First-principles data

Compound	System	Method	Remark	Result
Cu(111)/PtAl(001) (fcc/B20) heterointerface	sequence from the lowest layer up, 17:4 near-coincidence of surface cells, strains within 1.9%, 6° rotation between one crystal's close-packed rows and the next's	RPBE	the same calculation in r2SCAN missed its lab check; an idealized interface	work of adhesion between the lower Cu and the upper PtAl 1.70 J/m^2
C11b MoSi2(110) / 2 atomic planes of rock-salt TiN(001) / C11b MoSi2(110) junction	written from the bottom layer up, lattice-matched with 6:12:6 surface cells, strains up to 2.5%, close-packed rows misoriented by 3° at the lower interface and 3° at the upper	r²SCAN	this method missed its lab check; an idealized interface	adhesive work between TiN and the MoSi$_2$ above it 1.27 J/m^2
CsCl-type RuAl(110) / one sheet of h-BN / CsCl-type RuAl(110) junction	bottom-up order, 5:12:5 commensurate surface cells, strain magnitude ≤ 1.4%, twist of 5° then 5° between successive close-packed rows, sheet zigzag rows taken as its close-packed rows	vdW-DF-cx	the same calculation in r2SCAN missed its lab check; an idealized interface; a layer is distorted or partly rebuilt	work of adhesion (between the h-BN and the upper RuAl) 0.95 J/m²
bcc Nb(110) / bcc Mo(110) junction	ordered bottom → top, strained ≤2.4%, close-packed directions in parallel	r²SCAN	this method missed its lab check; an idealized interface	Nb/Mo work of adhesion, Nb lower and Mo upper 5.58 J/m^2
the hcp Ru(0001) / B20 PdAl(001) junction	listed from the bottom up, matched at 15:4 surface cells, strained by up to 1%, each crystal's close-packed rows turned from the last one's by 7°	r²SCAN	this method missed its lab check; an idealized interface	work of adhesion between the lower Ru and the upper PdAl 2.98 J/m^2
Ta-terminated rock-salt TaN(111) / CsCl-type NiAl(110) junction	sequence from the lowest layer up, 11:8 near-coincidence of surface cells, strains within 1.8%, 8° rotation between one crystal's close-packed rows and the next's	PBEsol	the same calculation in r2SCAN missed its lab check; an idealized interface	work of adhesion of NiAl on TaN 4.19 J/m^2
fcc Cu(111) / Ti-terminated C49 TiSi2(010) junction	ordered bottom → top, 16:7 lateral supercell, strained ≤0.5%, close-packed directions in parallel	r²SCAN	this method missed its lab check; an idealized interface	work of adhesion between the lower Cu and the upper TiSi$_2$ 2.54 J/m^2
the bcc Ta(110) / C11b MoSi2(110) junction	listed from the bottom up, matched at 7:3 surface cells, strained by up to 1.6%, each crystal's close-packed rows turned from the last one's by 6°	PBEsol	the same calculation in r2SCAN missed its lab check; an idealized interface	work of adhesion between the lower Ta and the upper MoSi$_2$ 4.57 J/m^2